Computed values

With PBEsol ΔSCF on r2SCAN+rVV10 geometries, we obtain for a C atom (in C4H10AlO; bonded to 3 H and Al) of the adsorbed product of the step Si-H* + AlMe2(OiPr) → Si-AlMe(OiPr)* + CH4 on Si(100)-(2×1) with two H atoms per dimer, one at each end (at a coverage of 0.85/nm²) (remark: not checked against measurements; the product may have lower forms) a core-level C 1s binding-energy shift (relative to C bonded to 3 H and Al in gaseous AlMe2(OiPr)) of -1.20 eV. With ωB97M-V//ωB97X-D3(BJ), we obtain for the gas-phase dissociation Ti(CH2SiMe3)Cl3⁺ → TiCl3 + CH2SiMe3⁺ (rearranged) (remark: not checked against measurements; the ion is at best metastable) a dissociation energy at 0 K of -0.60 eV. With PBEsol on r2SCAN geometries, we obtain for Rh on W's site in amorphous WN (mean over sites) (remark: not checked against measurements; a learned potential made the glass; some hops differ from the host atom's; sites were chosen for an easy hop of the host's atom) a binding energy to a neighbouring W vacancy (positive if they attract) of -0.22 eV. With ωB97M-V//ωB97X-D3(BJ), we obtain for OH elimination from gaseous V(OH)3⁺ yielding V(OH)2⁺ (remark: not checked against measurements) a dissociation energy at 0 K of 3.76 eV. Calculations on an O atom (bonded to 2 Ga and 1 Zn; 3.91 Å from the defect) at interstitial H (charge +1; as a hydroxyl; nearest metals Zn at 2.3 Å, In at 2.5 Å, Zn at 2.6 Å, In at 2.6 Å and In at 2.8 Å) in amorphous In-Ga-Zn-O (In:Ga:Zn = 2:2:1) with r2SCAN meta-GGA (remark: not checked against measurements; a learned potential made the glass; without the cell's charged background, about 0.2 eV higher per unit of positive charge; with the core hole its sign may differ) yield an initial-state O 1s binding-energy shift (relative to its element's mean in the defect-free film) of 0.09 eV and an initial-state O 1s binding-energy shift (relative to the same atom without the defect) of 0.17 eV. With r2SCAN+rVV10, we obtain for a periodic stack of TiO2 and SnO2 (110) layers sharing one rutile lattice (layer thicknesses of 3 and 1 cation planes, stress-free P1 structure) (remark: not checked against measurements; the rutile cell can't hold a distortion that may lower it) an effective coordination number of Sn of 6, a largest displacement of Sn from its ideal site of 0.00 Å and a largest displacement of O from its ideal site of 0.09 Å. With DFT (PBEsol), we obtain for P21/c ZrO2 with 6.25% of the cations replaced by Sc, charge-balanced by O vacancies at 1.56% site concentration (cell and ions relaxed to zero stress, single Zr30Sc2O63 SQS cell) (remark: not checked against measurements) an energy relative to the polar Pca21 phase of -52.3 meV per formula unit. With harmonic transition-state theory on RPBE//rev-vdW-DF2, we obtain for POF3* → PF3* + O* over Ir(111) with a PF3 precoverage of 2.9 per nm² (slab area 1.03 × 10⁻¹⁴ cm² per cell) (remark: any barrier to entering the layer is left out) a log10 of the reaction probability per collision from the gas (300 °C, if the layer doesn't block it) of -10.0. Calculations on a free-standing brookite TiO2(001) slab with 6 cation layers (planes indexed using lattice constants 9.2, 5.4, 5.1 Å, after adsorption of 3 H2O on each face of the 50 Å² cell) with one-shot HSE06 on r2SCAN+rVV10 orbitals and geometries (remark: not checked against measurements; sensitive to the arrangement of H) yield a change in ionisation energy from the bare film (from the bulk band edge, mean of both faces) of -0.56 eV. Calculations on an O atom (bonded to 2 In and 2 Ga; 3.06 Å from the defect) at an O vacancy (charge +2; the missing O was bonded to 2 In and 2 Ga; nearest metals Ga at 2.0 Å, In at 2.4 Å, In at 3.0 Å, Ga at 3.1 Å and In at 3.3 Å) in amorphous oxide of In and Ga in the atomic ratio 1:5 with r2SCAN meta-GGA (remark: not checked against measurements; a learned potential made the glass; includes a lasting rearrangement of the glass; without the cell's charged background, about 0.2 eV higher per unit of positive charge; with the core hole its sign may differ) yield an initial-state O 1s binding-energy shift (relative to its element's mean in the defect-free film) of 0.51 eV and an initial-state O 1s binding-energy shift (relative to the same atom without the defect) of 0.33 eV. With rev-vdW-DF2//r2SCAN+rVV10, we obtain for the reaction CH3* + H* → CH4(g) (recombinative desorption) at the two atoms of one dimer (Ge-CH3 and Ge-H) on otherwise H-covered Si(001)-2×1 (2.36 nm² cell) (remark: not checked against measurements) a reaction energy (to the separated products) of 0.87 eV, a reaction energy (to the adsorbed products, before desorption) of 0.70 eV and a desorption energy of the gaseous product of 0.17 eV. Calculations on a complex of a nitrogen dopant on an oxygen site and a tin dopant on a silicon site (NO–SnSi) in α-quartz SiO2 (space group P3_221) (charge -1, atom: O with 1 Si at 1.59 Å and 1 Sn at 1.96 Å, 2.0 Å from the defect) with r2SCAN ΔSCF (remark: such values missed their lab check) yield a core-level O 1s binding-energy shift (relative to the perfect crystal) of -2.04 eV, an initial-state part of the O 1s shift (relative to the perfect crystal) of -1.42 eV and a final-state (screening) part of the O 1s shift (relative to the perfect crystal) of -0.62 eV. With r2SCAN+rVV10, we obtain for Mg-Hf co-doped wurtzite GaN with 25% Mg and 25% Hf on the cation sites (cell and ions relaxed to zero stress, single Ga24Mg12Hf12N48 SQS cell) a mean Born effective charge of Ga (perpendicular to c) of 2.72 e, a mean Born effective charge of Ga (along c) of 2.82 e, a mean Born effective charge of Mg (perpendicular to c) of 1.91 e, a mean Born effective charge of Mg (along c) of 2.03 e, a mean Born effective charge of Hf (perpendicular to c) of 3.49 e and a mean Born effective charge of Hf (along c) of 4.00 e. With r2SCAN on r2SCAN+rVV10 geometries, we obtain for a freestanding (011)-oriented HfO2 thin film 8 cation layers thick, cut from the ferroelectric orthorhombic Pca2_1 phase (polar axis c, in-plane lattice relaxed, with areas as cut, with 1 × (OH⁻ added on the positive face and H⁺ added on the negative face) per 37 Å² cell) (remark: not checked against measurements; sensitive to the arrangement of H) a vacuum level at the polarization's positive face minus that at its negative face of 1.03 eV. With HSE06 hybrid DFT, we obtain for an O vacancy with added 2 H near the interface of HfO2/SiO2 on Si0.75Ge0.25(001) strained to Si (0.1 Å into the amorphous SiO2 from interface 1, the upper (001) face of Si0.75Ge0.25 against SiO2) (remark: one site in one model; a metastable level; the passivant doesn't stay bonded at the defect; its depth differs with its charge; this method missed its lab check) a transition level above valence band of Si0.75Ge0.25 (+2/+1) of 0.00 eV. Calculations on an In atom (bonded to 6 O; to 7 O without the defect; 2.57 Å from the defect) at an O vacancy (charge +2; the missing O was bonded to 3 In and 1 Ga; nearest metals Ga at 2.1 Å, In at 2.2 Å, In at 2.6 Å, In at 2.6 Å and Ga at 3.3 Å) in amorphous In-Ga oxide (In:Ga = 2:1) with LAK on r2SCAN geometries (remark: such values missed their lab check, which had only other elements; a learned potential made the glass) yield a quadrupole coupling C_Q of ¹¹⁵In of 268 MHz. Calculations on the gas-phase dissociative electron attachment e⁻ + CF3CH2OCF2CHF2 → CHF2CF2O⁻ + CF3CH2 (parent molecule: 1,1,2,2-tetrafluoroethyl 2,2,2-trifluoroethyl ether) with r2SCAN-D4//ωB97X-D3(BJ) (remark: not checked against measurements) yield a thermochemical threshold energy at 0 K of -0.63 eV. Calculations on Cr migration by the interstitial mechanism in beta-Si3N4 (space group P63/m) (path: the lowest for long-range travel along one line, charge +2) with DFT (PBEsol) (remark: the supercell may bias an open shell's anisotropy; not checked against measurements) yield a slope of the migration barrier with tensile biaxial strain in the (001) plane of -36 meV/%, a slope of the migration barrier with tensile strain under uniaxial stress along [100] (minimum over orientations) of -41 meV/% and a slope of the migration barrier with tensile strain under uniaxial stress along [100] (maximum over orientations) of 29 meV/%. With r2SCAN-D4//ωB97X-D3(BJ), we obtain for the gas-phase dissociative electron attachment e⁻ + AlH(vinyl) → Al(vinyl) + H⁻ (remark: not checked against measurements) a thermochemical threshold energy at 0 K of 1.52 eV. Calculations on an O atom (bonded to 3 Ga; 2.79 Å from the defect) at an O vacancy (charge +2; the missing O was bonded to 4 Ga; nearest metals Ga at 2.1 Å, Ga at 2.1 Å, Ga at 2.1 Å, Ga at 2.2 Å and Ga at 3.3 Å) in amorphous oxide of In and Ga in the atomic ratio 1:2 with HSE06 on r2SCAN geometries (remark: such values missed their lab check; a learned potential made the glass) yield a quadrupole coupling C_Q of ¹⁷O of 7.16 MHz. Calculations on the surface step cyclo[CH(SiCl2)CHCHCHCH]* → (Cp)* + SiCl2* on the Ru/Si-terminated CsCl-type RuSi(110) surface with optB88-vdW//rev-vdW-DF2 (remark: the same calculation in rev-vdW-DF2 missed its lab check) yield an activation barrier from the adsorbed reactant of 0.95 eV. With scalar-relativistic ωB97M-V, we obtain for the magnesium–molybdenum neutral-atom pair in isolation (CM-frame energies, classical scattering off the repulsive wall of the lowest electronic state found) (remark: not checked against measurements) a momentum-transfer cross section (at 100 eV) of 3.67 Å², a momentum-transfer cross section (at 300 eV) of 2.08 Å², a momentum-transfer cross section (at 1000 eV) of 1.00 Å² and a momentum-transfer cross section (at 3000 eV) of 0.474 Å². With LAK ΔSCF on r2SCAN geometries, we obtain for the nearest metal to an H on metal at an O vacancy holding one H (charge -1; with two electrons trapped on metals) in amorphous In-Ga-Zn-O (In:Ga:Zn = 5:1:6) (remark: not checked against measurements; a learned potential made the glass; without the cell's charged background, about 0.2 eV higher per unit of positive charge; most sites may ionize in a larger cell; some sites aren't minima in HSE06; some sites include a lasting rearrangement of the glass; most sites are probably less stable than at charge +1) a core-level Ga 2p binding-energy shift (relative to its element's mean in the defect-free film, mean over 4 sites where that is Ga) of 0.09 eV, a core-level Ga 2p binding-energy shift (relative to its element's mean in the defect-free film, lowest of 4 sites where that is Ga) of -0.18 eV and a core-level Ga 2p binding-energy shift (relative to its element's mean in the defect-free film, highest of 4 sites where that is Ga) of 0.54 eV. Calculations on an O atom (bonded to 1 In and 2 Ga; 2.74 Å from the defect) at an O vacancy holding two H (charge 0; as two H on metals; the missing O was bonded to 2 In and 1 Ga; nearest metals Ga at 1.8 Å, In at 2.3 Å, In at 2.4 Å, Ga at 3.2 Å and Ga at 3.4 Å) in underdense amorphous InGaZnO4 of density 5.24 g/cm³ with r2SCAN meta-GGA (remark: such values missed their lab check; a learned potential made the glass) yield a quadrupole coupling C_Q of ¹⁷O of 4.77 MHz and a field-gradient asymmetry η of 0.28.